Computed values

r²SCAN+SOC gives Cu<sub>2</sub>MgGeTe<sub>4</sub> (I-42m, tetragonal) (remark: The undoped crystal's own electrons and holes change the coefficient by 10 μV/K or more up to 10¹⁸ per cm³ at 300 K, up to 10¹⁹ at 600 K and up to 10²⁰ at 900 K, and the second set's often at heavier doping and lower temperature too. Those values hang on the gap, and on giving electrons and holes the same relaxation time. r2SCAN usually makes a gap too narrow. HSE06 gives these bands a gap of 0.71 eV) an intrinsic σ/τ along the a axis at 300 K of 0.020 ×10¹⁸ per Ω m s, an intrinsic σ/τ along the a axis at 600 K of 0.51 ×10¹⁸ per Ω m s, an intrinsic σ/τ along the a axis at 900 K of 1.9 ×10¹⁸ per Ω m s, a conductivity-to-relaxation-time ratio (undoped, c direction, 300 K) of 0.018 ×10¹⁸ per Ω m s, a conductivity-to-relaxation-time ratio (undoped, c direction, 600 K) of 0.43 ×10¹⁸ per Ω m s and a conductivity-to-relaxation-time ratio (undoped, c direction, 900 K) of 1.5 ×10¹⁸ per Ω m s.
HSE06+SOC predicts that MgSn<sub>2</sub>O<sub>3</sub> (Pnma, orthorhombic) has an undoped electrical conductivity over relaxation time at 900 K of 0.00034 ×10¹⁸ per Ω m s.
r²SCAN+SOC predicts that BaSi (Cmcm) (remark: The undoped crystal's own electrons and holes change the coefficient by 10 μV/K or more up to 10²⁰ per cm³ at 300 K, up to 10²⁰ at 600 K and up to 10²¹ at 900 K, and the second set's often at heavier doping and lower temperature too. Those values, of which some even have their sign reversed, hang on the overlap, and on giving electrons and holes the same relaxation time. r2SCAN can close a real gap. HSE06 gives these bands no gap) has an intrinsic σ/τ along the a axis at 300 K of 34 ×10¹⁸ per Ω m s, an intrinsic σ/τ along the a axis at 600 K of 37 ×10¹⁸ per Ω m s, an intrinsic σ/τ along the a axis at 900 K of 41 ×10¹⁸ per Ω m s, a b-axis electrical conductivity per relaxation time σ/τ of the undoped material at 300 K of 24 ×10¹⁸ per Ω m s, a b-axis electrical conductivity per relaxation time σ/τ of the undoped material at 600 K of 25 ×10¹⁸ per Ω m s and a b-axis electrical conductivity per relaxation time σ/τ of the undoped material at 900 K of 27 ×10¹⁸ per Ω m s.
r²SCAN+SOC predicts that Cu2ZnSnS4 (P-42m) (remark: The undoped crystal's own electrons and holes change the coefficient by 10 μV/K or more up to 10¹⁸ per cm³ at 300 K, up to 10²⁰ at 600 K and up to 10²⁰ at 900 K, and the second set's often at heavier doping and lower temperature too. Those values, of which some even have their sign reversed, hang on the gap, and on giving electrons and holes the same relaxation time. r2SCAN usually makes a gap too narrow. HSE06 gives these bands a gap of 0.98 eV) has an intrinsic σ/τ along the a axis at 300 K of 0.046 ×10¹⁸ per Ω m s, an intrinsic σ/τ along the a axis at 600 K of 0.83 ×10¹⁸ per Ω m s, an intrinsic σ/τ along the a axis at 900 K of 2.9 ×10¹⁸ per Ω m s, a conductivity-to-relaxation-time ratio (undoped, c direction, 300 K) of 0.040 ×10¹⁸ per Ω m s, a conductivity-to-relaxation-time ratio (undoped, c direction, 600 K) of 0.75 ×10¹⁸ per Ω m s and a conductivity-to-relaxation-time ratio (undoped, c direction, 900 K) of 2.6 ×10¹⁸ per Ω m s.
r²SCAN+SOC gives InMo3Se3 (P63/m) (remark: The undoped crystal's own electrons and holes change the coefficient by 10 μV/K or more up to 10²⁰ per cm³ at 300 K, up to 10²⁰ at 600 K and up to 10²⁰ at 900 K, and the second set's often at heavier doping and lower temperature too. Those values, of which some even have their sign reversed, hang on the overlap, and on giving electrons and holes the same relaxation time. r2SCAN can close a real gap. HSE06 gives these bands no gap) an intrinsic σ/τ along the a axis at 300 K of 0.52 ×10¹⁸ per Ω m s, an intrinsic σ/τ along the a axis at 600 K of 0.51 ×10¹⁸ per Ω m s, an intrinsic σ/τ along the a axis at 900 K of 0.57 ×10¹⁸ per Ω m s, a conductivity-to-relaxation-time ratio (undoped, c direction, 300 K) of 170 ×10¹⁸ per Ω m s, a conductivity-to-relaxation-time ratio (undoped, c direction, 600 K) of 190 ×10¹⁸ per Ω m s and a conductivity-to-relaxation-time ratio (undoped, c direction, 900 K) of 190 ×10¹⁸ per Ω m s.
r²SCAN+SOC predicts that KTiPSe<sub>5</sub> (C2/m, monoclinic) (remark: The undoped crystal's own electrons and holes change the coefficient by 10 μV/K or more up to 10¹⁹ per cm³ at 900 K, and the second set's often at heavier doping and lower temperature too. Those values hang on the gap, and on giving electrons and holes the same relaxation time. r2SCAN usually makes a gap too narrow. HSE06 gives these bands a gap of 1.63 eV) has a conductivity-to-relaxation-time ratio (undoped, most conductive direction, 600 K) of 0.00075 ×10¹⁸ per Ω m s, a conductivity-to-relaxation-time ratio (undoped, most conductive direction, 900 K) of 0.032 ×10¹⁸ per Ω m s, an undoped electrical conductivity over relaxation time along the second principal axis at 600 K of 0.00038 ×10¹⁸ per Ω m s, an undoped electrical conductivity over relaxation time along the second principal axis at 900 K of 0.014 ×10¹⁸ per Ω m s, an intrinsic conductivity per relaxation time σ/τ at 600 K along the least conductive axis of 0.00011 ×10¹⁸ per Ω m s and an intrinsic conductivity per relaxation time σ/τ at 900 K along the least conductive axis of 0.0046 ×10¹⁸ per Ω m s.
r²SCAN+SOC predicts that YAuGe (P6<sub>3</sub>mc, hexagonal) (remark: The undoped crystal's own electrons and holes change the coefficient by 10 μV/K or more up to 10²⁰ per cm³ at 300 K, up to 10²⁰ at 600 K and up to 10²⁰ at 900 K, and the second set's often at heavier doping and lower temperature too. Those values, of which some even have their sign reversed, hang on the overlap, and on giving electrons and holes the same relaxation time. r2SCAN can close a real gap. HSE06 gives these bands no gap) has an intrinsic σ/τ along the a axis at 300 K of 32 ×10¹⁸ per Ω m s, an intrinsic σ/τ along the a axis at 600 K of 38 ×10¹⁸ per Ω m s, an intrinsic σ/τ along the a axis at 900 K of 45 ×10¹⁸ per Ω m s, a conductivity-to-relaxation-time ratio (undoped, c direction, 300 K) of 13 ×10¹⁸ per Ω m s, a conductivity-to-relaxation-time ratio (undoped, c direction, 600 K) of 17 ×10¹⁸ per Ω m s and a conductivity-to-relaxation-time ratio (undoped, c direction, 900 K) of 23 ×10¹⁸ per Ω m s.
HSE06+SOC gives In<sub>2</sub>Te<sub>2</sub>Se (Cc, monoclinic) an undoped electrical conductivity over relaxation time at 900 K of 0.00036 ×10¹⁸ per Ω m s.